formula, symmetry, system, functional, remark, bulk modulus B [GPa], experiment
LaIrRhPt3, #74, -, PBEsol, -, 212, -
Hf6Ga2C, P4/mmm, on the lattice of Ti6Ga2C, r²SCAN, -, 262, -
NbMoGa6, #123, -, HSE06, -, 141, -
Mg2ScBiO6, R3, -, r²SCAN, -, 153, -
PbMoO4, #141, -, HSE06, -, 65, PbMoO4 (I41/a): bulk modulus 71 GPa
TiTa2W8, #12, -, r²SCAN, -, 273, -
Ir2Ga2Sn, #164, -, r²SCAN, -, 168, -
YNi3B2, P6/mmm, on the lattice of YRh3B2, SevenNet-0 (machine-learned potential), -, 96, -
IAtCl2, #2, -, r²SCAN+D3(BJ), -, 10, -
La6O6SeS2, P-31m, -, MACE-MPA-0 (machine-learned potential), -, 95, -
TiSeS4, P2/m, -, r²SCAN+D3(BJ), -, 40, -
ordered CsGa0.5In0.5I3, #123, -, MACE-MPA-0 (machine-learned potential), -, 14, -
PdCu2Al, #123, -, r²SCAN, -, 161, -
ZrTa4, #69, -, EAM (force field), -, 173, -
CaYCu2Ga, Imm2, -, MACE-MPA-0 (machine-learned potential), -, 57, -
PtPd2Au, #123, -, EAM (force field), -, 205, -
Li5PS, P4/mmm, -, MACE-MPA-0 (machine-learned potential), -, 41, -
ZrRuFeGe, #216, -, optPBE-vdW, -, 190, -
ScIrRu2, #123, -, MACE-MPA-0 (machine-learned potential), -, 207, -
Ag7Ni, #12, -, PBEsol, -, 128, -
Au2CdPbS3Te, #8, constrained to the Ag2CdPbS3Te lattice, PBEsol, "doubtful: a control may not isolate what it is meant to, or may not be quite as described", 28, -
YRu2BP, Cmcm, -, r²SCAN, -, 192, -
MnCoF6, #148, -, PBEsol, not the ground state, 30, -
Al4Ru5, #139, -, PET-OMat-S (machine-learned potential), -, 150, -
BaLuTe2H, P4/mmm, -, r²SCAN, -, 44, -
Fe2Co5Ni5, C2/m, -, PET-OMat-S (machine-learned potential), -, 181, -
K3SeF, Pm-3m, on the lattice of K3TeF, PBEsol+D3(BJ), -, 19, -
ordered In0.4Ga0.6As, #8, -, GFN1-xTB (tight binding), -, 60, -
ordered Ta0.5Nb0.5S2, #160, -, rVV10, -, 52, -
IrMn8, #139, constrained to the IrNi8 lattice, PBEsol, -, 310, -
LaRhGa4Si2, P4/mmm, on the lattice of LaRhAl4Si2, HSE06, -, 106, -
Rb2NaBi, P63/mmc, on the lattice of K2NaBi, LDA, -, 21, -